DFT (LDA) run on wurtzite InAs (P6_3mc, hexagonal), (0001)-plane biaxial strain: -3% finished: total energy per atom referenced to zero strain = 21.51 meV/atom, ⟨σ∥⟩ (tension positive) = -4.176 GPa
DFT (PBEsol) run on rhombohedral Th2Co17, [11-20] axis strained uniaxially by +3% finished: net spin moment = 1.22 μB per atom [expt.: unstrained Th2Co17 (Th2Zn17 type, R-3m): saturation moment per atom = 1.27 μB (0 K)]
MACE-MPA-0 (machine-learned potential) run on Fe3CoPd3Ni5 (Pmm2) finished: GH = 88.00 GPa, VRH Young's modulus = 227.9 GPa, Poisson's ratio (Hill) = 0.295, polycrystalline longitudinal elastic wave velocity vl = 5.702 km/s, polycrystalline transverse sound velocity = 3.076 km/s, Debye temperature from elastic wave velocities = 440.7 K
PET-MAD-S 1.6 (machine-learned potential) run on Ba2SbI (P4/mmm, tetragonal) finished: compression modulus = 28 GPa
LDA (VWN) run on NbNiSi (F-43m) finished: DOS within ~0.2 eV of EF = 0.900 states/eV per atom, mean Fermi speed = 3.225 10⁵ m/s
DFT (PBEsol) run on Li2AgNbO4 (lithium silver niobium oxide) (P-6m2, hexagonal), pressure: 4 GPa finished: a-axis lattice constant = 3.478 Å, length of lattice vector c = 9.145 Å, ρ_calc = 4.830 g cm⁻³, mean NN distance = 1.980 Å, shortest O–neighbor distance in the first coordination shell = 1.889 Å, distance from oxygen to the furthest atom in its first coordination sphere = 2.073 Å
DFT (PBEsol) run on Ti2Hf2VN5 (titanium hafnium vanadium nitride) (I4mm, tetragonal) finished: net spin moment = 0.03 μB per atom
PBE+D3(BJ) run on 3R-MoSe2, +1.5% equibiaxial strain in (0001), other strain components zero finished: mean NN distance = 2.539 Å, shortest Se–neighbor distance in the first coordination shell = 2.539 Å, distance from selenium to the furthest atom in its first coordination sphere = 2.540 Å
PET-OMat-S (machine-learned potential) run on Co4SiGe3 (Pm) finished: formation energy = -0.27 eV per atom
DFT (LDA) run on In3Al3PAs5 (P3m1) finished: average volume per atom = 24.5 Å^3/atom
DFT (PBE) run on ScGaAl2N4 (scandium gallium aluminum nitride) (Pm, monoclinic), +1.6% equibiaxial strain in (001), other strain components zero finished: hole conductivity effective mass (directional harmonic mean) = 3.530 m_e, total energy per atom referenced to zero strain = 6.922 meV/atom, ⟨σ∥⟩ (tension positive) = 5.829 GPa
HSE06@PBE run on MoS2 (molybdenum sulfide), nanosheet finished: EA = 3.71 eV
PBE+D3(BJ) run on SnCdO2 (P21/m) finished: average volume per atom = 17.1 Å^3/atom
MACE-MPA-0 (machine-learned potential) run on ordered Mg0.5Cd0.5Te (I-42d, tetragonal) finished: compression modulus = 33 GPa
GFN1-xTB (tight binding) run on SnSi2 (tin silicide) (Cm, monoclinic), [100] axis strained uniaxially by +3.6% finished: average volume per atom = 25.0 Å^3/atom
rev-vdW-DF2 run on HfMoS4 (hafnium molybdenum sulfide), nanosheet, in-plane strain: +0.75%, biaxial finished: computed bandgap energy = 0.00 eV